DFT results

Q: What does HSE06 give for Pb at the As position in AsLa4S2Sn (No. 10) (substitution level 1/4)?
A: The average DOS within approximately ±0.4 eV of the Fermi level is 0.260 states/eV per atom.

Task: estimate the LDA result for Sn substituting for Ge in MgYGe (I4/mmm) (1 in 10).
Answer: average DOS within approximately ±0.4 eV of the Fermi level 0.361 states/eV per atom

Q: What does r²SCAN give for TcSi (P213)?
A: The average DOS within approximately ±0.4 eV of the Fermi level is 0.659 states/eV per atom.

Task: estimate the HSE12 result for Bi at the W position (site 3 of 3) in HfN2W3 (No. 99) (dopant: Bi, 16.7%).
Answer: average DOS within approximately ±0.4 eV of the Fermi level 0.252 states/eV per atom